Calculated properties

Compound; Space group; System; Functional; Remark; Result
clean InP(110); -; O atom (bonded to O, and to In of the surface) of intact adsorbed O2, θ = 0.68 nm⁻²; r²SCAN ΔSCF on r²SCAN+rVV10 geometries; "not checked against measurements; a bond of the surface opens"; initial-state term of ΔE_B(O 1s) relative to O attached to 2 H in H2O gas 1.67 eV
amorphous SiO2 on amorphous InGaZnO4; -; "O atom (bonded to 1 Ga at 1.89 Å, 1 Zn at 2.07 Å and 1 In at 2.07 Å; 2.8 Å from the defect's centre; 2.5 Å into the amorphous InGaZnO4 from the interface) at an O vacancy with added N (charge -1; at the interface) in a stack"; r²SCAN ΔSCF on HSE06 geometries; "atoms' shifts narrowly missed their lab check; one small model of the interface; includes a wider rearrangement of the stack"; O 1s chemical shift from the average binding energy in the bulk-like region of the amorphous InGaZnO4 in the absence of the defect -0.69 eV
reaction cyclo[C(CH2)CCHCHCH]* → cyclo[CCCHCHCH]* + CH2* on Si-terminated ZrSi2(021) (axes c < a < b); -; -; rev-vdW-DF2; the barrier may be far too high, as the path may not begin at the reactant's lowest pose; "stretched C–C distance of the dissociating bond in the transition state 2.15 Å; absolute value of the transition-state imaginary frequency, frozen slab 316 1/cm; net Bader charge on the adsorbate in the activated complex -2.57 e; zero-point energy contribution to the forward activation barrier -0.14 eV"
amorphous In-Ga-Zn oxide (In:Ga:Zn = 2:1:2); -; "O atom (bonded to 1 In, 1 Ga and 1 Zn; 3.71 Å from the defect) at interstitial H (charge -1; as a hydroxyl; nearest metals Zn at 2.3 Å, Zn at 2.4 Å, In at 2.4 Å, Zn at 2.5 Å and Ga at 3.3 Å)"; DFT-r2SCAN; "not checked against measurements; a learned potential made the glass; it may ionize in a larger cell; metals trap two of the electrons, and in HSE06 such forms are almost never as stable as charge +1; without the cell's charged background, about 0.2 eV higher per unit of positive charge; with the core hole its sign may differ"; "O 1s binding energy shift in the initial-state approximation, relative to the O mean in the pristine film -0.41 eV; initial-state oxygen 1s core-electron binding energy minus that of the same atom without the defect -0.15 eV"
amorphous ternary oxide containing indium and gallium in a mole ratio of 3 to 1; -; "O atom (bonded to 3 In; 3.81 Å from the defect) at an O vacancy holding one H (charge +1; as H on metal; the missing O was bonded to 4 In; nearest metals In at 2.0 Å, In at 2.2 Å, In at 2.4 Å, In at 2.6 Å and In at 3.3 Å)"; HSE06 on r²SCAN geometries; "such values missed their lab check; a learned potential made the glass"; C_Q (e²qQ/h) of ¹⁷O 4.90 MHz
N dangling bond bonded to two Si and one Ga, close to the interface of Si3N4 on polar Al0.25Ga0.75N faces; -; 1.1 Å into the amorphous Si3N4 from interface 1, the metal face, (0001), of Al0.25Ga0.75N against Si3N4, total charge 0, reaction: N• + H2 → N-H + H; r²SCAN+rVV10; "one path at one site in one model; not checked against measurements"; reaction energy ΔE_r with non-interacting reactants and non-interacting products 0.60 eV
ordered inverse spinel SnZn2O4; P4122, tetragonal; Sc-on-Zn substitution (Sc(Zn)), at the 4a Wyckoff position with 6 O nearest neighbours, average distance 2.13 Å; DFT-HSE06; "a further charge may be stable; this method missed its lab check"; "most positive thermodynamically stable charge state 1 e; lowest thermodynamically stable charge state 0.00 e"
Al(C2H5)F on Al/Ru-terminated RuAl(110); -; -; RPBE//rev-vdW-DF2; the same calculation in rev-vdW-DF2 missed its lab check; formation energy taking Al(s), CH4(g), HF(g) and H2(g) as the reference states -0.62 eV
HCHO* → HCO* + H* on ethylbenzene-precovered Mo(110) (1.7 molecules/nm²); -; 1.75 nm² cell, PhEt: ethylbenzene; optB88-vdW//rev-vdW-DF2; "the same calculation in rev-vdW-DF2 missed its lab check on clean surfaces' barriers; the search may have missed a lower arrangement of the layer; any barrier to entering the layer is left out"; apparent activation barrier, referenced to the gas-phase reactant -1.91 eV
wurtzite Al0.67Sc0.33N(0001) capacitor with short-circuited Mo(110) electrodes; -; 8 cation planes thick, ordered alloy with zigzag chains of the rarer cation, bcc Mo strained to fit the film, abrupt single-domain model, polarized from bottom to top, with one N vacancy in the outermost layer at the bottom interface, one per 83 Å², neutral cell, planes counted from the interface that the polarization points away from; r²SCAN+rVV10; not checked against measurements; "defect-induced band shift in cation layer 7 with respect to the Fermi level 0.00 eV; defect-induced band shift in cation layer 8 with respect to the Fermi level 0.00 eV"
bilayer of GaSe-type Ga2SeTe (Se-Ga-Ga-Te from the bottom) on ZrSe2 in AbC BccB stacking; -; site letters run upward, cations lowercase and anions uppercase, layers constrained to equal in-plane lattice constants; r²SCAN+rVV10; not checked against measurements; "E_v(Γ) vs. top-surface vacuum level -5.115 eV; contribution of layer 1 from the bottom to the valence band maximum 0.00 %; contribution of layer 2 from the bottom to the valence band maximum 100 %; E_CBM(M) − E_vac (top side) -4.765 eV; fraction of the CBM state localized on layer 1 from the bottom 99 %; fraction of the CBM state localized on layer 2 from the bottom 1 %"
cubic BN; F-43m, cubic; H interstitial neighboring a vacancy on the B sublattice (H(i)–V(B)), charge -1, spin 1/2, about Cs symmetry, nucleus: N with 3 B at 1.48 to 1.50 Å, 2.77 Å from the atom with the most spin, mean of 2 alike; DFT-HSE06; -; local p-channel spin population (PAW-sphere projection) 0.056 electrons